compound  space group  theory  result
Rb5IO6  C2/m  r2SCAN  minimum iodine–oxygen bond distance d_min 1.91 angstrom; minimum rubidium–oxygen bond distance d_min 2.76 angstrom
Ta₂NbRh  Fm-3m  r2SCAN  Ta 5d orbital occupancy per atom 3.8; occupied Ta 5d band centre relative to E_F -2.70 eV; Nb 4d orbital occupancy per atom 4.6; occupied Nb 4d band centre relative to E_F -2.11 eV; Rh 4d orbital occupancy per atom 8.1; occupied Rh 4d band centre relative to E_F -3.75 eV
Sr₄Pd₂Ga₃  C2/m  r2SCAN  density of electronic states at ε_F 0.47 per eV per atom
RhAg₇  Fm-3m  r2SCAN  ΔE_f 0.1 eV atom⁻¹